{"formula": "Hf6GaP2", "sg": "P-62m", "case": "(10-10) surface, 12.3 Å film", "xc": "r2SCAN", "density of states within about 0.2 eV of the Fermi energy [states/eV per atom]": 0.731}
{"formula": "copper(II) sulfate(101) surface", "sg": "P-42c, No. 112", "case": "11.8 Å thin film", "xc": "PBEsol", "density of states within about 0.2 eV of the Fermi energy [states/eV per atom]": 0.334, "maximum site-projected spin moment [μB]": 0.546}
{"formula": "AlCa2F8", "case": "(100) surface slab, around 13 Å in thickness, indices relative to the ordered structure's axes, outermost Ca exchanged for Sr", "xc": "r2SCAN", "density of states within about 0.2 eV of the Fermi energy [states/eV per atom]": 0.984}
{"formula": "GaRh2V(110) surface", "sg": "P4/mmm, No. 123", "case": "7.9 Å thin film", "xc": "HSE06", "density of states within about 0.2 eV of the Fermi energy [states/eV per atom]": 0.561}
{"formula": "CSb2Sc2Y2(100) surface", "sg": "I4/mmm, No. 139", "case": "11.1 Å thin film", "xc": "HSEsol", "density of states within about 0.2 eV of the Fermi energy [states/eV per atom]": 0.647}
{"formula": "Mo5Nb2Ta(100) surface", "sg": "I4/mmm, No. 139", "case": "11.2 Å thin film", "xc": "LDA", "density of states within about 0.2 eV of the Fermi energy [states/eV per atom]": 0.756}
{"formula": "Hf2IrSi2", "case": "(100) film, about 8 Å thick (on the ordered crystal's own axes), with Ni for the outermost Ir", "xc": "HSE06", "density of states within about 0.2 eV of the Fermi energy [states/eV per atom]": 0.556}
{"formula": "TiW", "sg": "Cmme, No. 67", "xc": "PBEsol", "density of states within about 0.2 eV of the Fermi energy [states/eV per atom]": 1.341, "Fermi velocity averaged over the Fermi surface [10⁵ m/s]": 3.042}
{"formula": "magnesium silicide", "sg": "P4/nmm, No. 129", "xc": "sX-LDA", "density of states within about 0.2 eV of the Fermi energy [states/eV per atom]": 0.253}
{"formula": "Fe5Si", "sg": "P4/mmm", "case": "(110) surface, 7.9 Å film", "xc": "HSEsol", "density of states within about 0.2 eV of the Fermi energy [states/eV per atom]": 0.302, "spin polarization near EF [%]": -23.62, "maximum site-projected spin moment [μB]": 3.227}
{"formula": "AuFePt2", "case": "(11-20) surface slab, thickness ~8 Å, Li replacing the outermost Au atoms", "xc": "LDA", "density of states within about 0.2 eV of the Fermi energy [states/eV per atom]": 0.817, "spin polarization near EF [%]": -33.89, "maximum site-projected spin moment [μB]": 3.095}
{"formula": "PdPt", "sg": "P-6m2, No. 187", "xc": "HLE17", "density of states within about 0.2 eV of the Fermi energy [states/eV per atom]": 1.939, "Fermi velocity averaged over the Fermi surface [10⁵ m/s]": 2.664}
{"formula": "GaGePt2Sr(100) surface", "sg": "P4/nmm, No. 129", "case": "8.6 Å thin film", "xc": "TM", "density of states within about 0.2 eV of the Fermi energy [states/eV per atom]": 0.572}
{"formula": "FeNi5(110) surface", "sg": "P4/mmm, No. 123", "case": "10.4 Å thin film", "xc": "r2SCAN", "density of states within about 0.2 eV of the Fermi energy [states/eV per atom]": 0.996, "spin polarization near EF [%]": -75.67, "maximum site-projected spin moment [μB]": 3.294}
{"formula": "TiRuCoGe", "sg": "F-43m", "case": "(110) surface, 4.2 Å film", "xc": "r2SCAN", "density of states within about 0.2 eV of the Fermi energy [states/eV per atom]": 0.527, "spin polarization near EF [%]": -39.14, "maximum site-projected spin moment [μB]": 0.788}
{"formula": "PdSe2Zr6(10-10) surface", "sg": "P-62m, No. 189", "case": "19.3 Å thin film", "xc": "HISS", "density of states within about 0.2 eV of the Fermi energy [states/eV per atom]": 0.568}
{"formula": "Ca2Ni(010) surface", "sg": "Pnma, No. 62", "case": "9.9 Å thin film", "xc": "HSE12s", "density of states within about 0.2 eV of the Fermi energy [states/eV per atom]": 0.539}
{"formula": "Y2Pt2In", "sg": "P4/mbm", "case": "(100) surface, 15.4 Å film", "xc": "HSE06", "remark": "doubtful", "density of states within about 0.2 eV of the Fermi energy [states/eV per atom]": 0.460}
{"formula": "MoTa3(100) surface", "sg": "Pmma, No. 51", "case": "9.2 Å thin film", "xc": "HSE06", "density of states within about 0.2 eV of the Fermi energy [states/eV per atom]": 0.803}
{"formula": "IrTa4(100) surface", "sg": "I4/m, No. 87", "case": "3.6 Å thin film", "xc": "PBEsol", "remark": "doubtful", "density of states within about 0.2 eV of the Fermi energy [states/eV per atom]": 0.938}
{"formula": "AgTi", "case": "(101) surface slab, roughly 14 angstroms thick", "xc": "r2SCAN", "density of states within about 0.2 eV of the Fermi energy [states/eV per atom]": 0.667}
{"formula": "nickel disulfide", "case": "(100) surface slab, thickness ~9 Å, O replacing the outermost S atoms", "xc": "PBEsol", "density of states within about 0.2 eV of the Fermi energy [states/eV per atom]": 0.622}
{"formula": "Al2NiY(100) surface", "sg": "Cmmm, No. 65", "case": "10.4 Å thin film", "xc": "TASK", "density of states within about 0.2 eV of the Fermi energy [states/eV per atom]": 0.684}
{"formula": "Au2Ba3Ge4", "case": "(001) surface slab, around 9 Å in thickness, indices relative to the ordered structure's axes, outermost Ba exchanged for Sr", "xc": "TM", "density of states within about 0.2 eV of the Fermi energy [states/eV per atom]": 0.704}